Simulation summary

[harmonic transition-state theory on r2SCAN+rVV10//rev-vdW-DF2] CH3CHCH* → CH3CCH* + H* on Al/Cu-terminated η2-CuAl(001) (axes b < c < a) (remark: the same calculation in rev-vdW-DF2 missed its lab check on barriers): log10 of the forward rate constant in s⁻¹ (200 °C) = 2.7, log10 of the forward rate constant in s⁻¹ (300 °C) = 4.4, log10 of the forward rate constant in s⁻¹ (400 °C) = 5.6, log10 of the backward rate constant in s⁻¹ (300 °C, per site at unit coverages) = 6.2
[HSE06] monoclinic Ga2O3, Sr_{Ga} center, charge 0, spin 1/2, on the Ga site with 6 O at a mean 2.00 Å, about C1 symmetry, nucleus: Ga with 6 O at 1.93 to 2.09 Å, 2.09 Å from the atom with the most spin (remark: a lower, rearranged state exists; the isotropic part lacks core polarization): isotropic ⁶⁹Ga hyperfine coupling a = -32.3 MHz, axial ⁶⁹Ga hyperfine coupling b (A∥ = a + 2b) = 0.49 MHz
[harmonic transition-state theory on r2SCAN+rVV10//rev-vdW-DF2] CH3C(CH2)N(ads) → CH3CN(ads) + CH2(ads) on CoSi2(111) (Si termination, N precoverage 5.4 nm⁻²), lateral cell area: 1.12 nm² (remark: the same calculation in rev-vdW-DF2 missed its lab check on clean surfaces' barriers; the surface itself rearranges; the layer rearranges into a lower form than its reference; the layer has a lower arrangement that the search missed; the barrier may be too high, as the path starts above the reactants' lowest state; may include a further rebuilding of the surface; the layer is metastable): log10 of the backward rate constant in s⁻¹ (300 °C, per site at unit coverages) = 0.4
[r2SCAN] Ta2N in P-3m1, free-standing (01-11) slab, 1.17 nm thick,, atomic layers: 15, termination: Ta on N (both faces), unrelaxed first interlayer spacing: 0.18 Å, temperature: 300 K, current direction: [2-1-10] (remark: not checked against measurements): ballistic conductance per width = 10.3 G₀/nm, ballistic conductance per cross-sectional area = 0.680 ×10¹⁵ S/m², ratio to the bulk's ballistic conductance per area = 0.966, ratio to the bulk's conductivity (at the same constant relaxation time) = 0.673